We ran r2SCAN+rVV10 on tellurium on the selenium site in alpha-arsenic selenide (4e position, CN = 2 (As), average neighbour distance 2.45 Å) and found that its Bader charge of the Te atom in charge state 0 is 0.00 e.

We ran r2SCAN+rVV10 on Te on Se's site in 2H-MoSe2 (space group P63/mmc) and found that its Bader charge of the Te atom in charge state 0 is -0.18 e.